At the hybrid DFT (HSE06) level, an O vacancy with added S near the interface of amorphous Al2O3 on amorphous InGa3Zn2O8 (0.7 Å into the amorphous Al2O3 from interface 1) (remark: one site in one model; a lower structure may be missing; includes a wider rearrangement of the stack; an unsure charge correction; not checked against measurements) shows a binding energy of S relative to a free S atom (positive if bound), Fermi level at the VBM of amorphous InGa₃Zn₂O₈ of 5.19 eV. At the DFT (r2SCAN) level, model 2 of the a-SiO₂/a-InGaZnO₄ interface with a nearby O vacancy and added S (0.4 Å into the amorphous SiO2 from interface 1) (remark: one site in one model; includes a wider rearrangement of the stack; not checked against measurements) shows an energy released on binding a free S atom, with the defect in charge state +2 both before and after of 3.45 eV, an energy released on binding a free S atom, with the defect in charge state +1 both before and after of 3.89 eV, an energy released on binding a free S atom, with the defect in charge state 0 both before and after of 4.45 eV, a binding energy of S relative to a free S atom (positive if bound), Fermi level at the VBM of amorphous InGaZnO₄ of 3.45 eV, an energy released on binding a free S atom, with the Fermi level at mid-gap of amorphous InGaZnO₄ of 4.45 eV and an Eb(S) at EF = EC of a-InGaZnO₄ (vs. free S atom, Eb > 0 means bound) of 4.45 eV. At the DFT (r2SCAN) level, an O vacancy with added S near the interface of amorphous Al2O3 on amorphous InGaZnO4 (6.4 Å into the amorphous InGaZnO4 from interface 1) (remark: one site in one model; not checked against measurements) shows an energy released on binding a free S atom, with the defect in charge state 0 both before and after of 3.45 eV.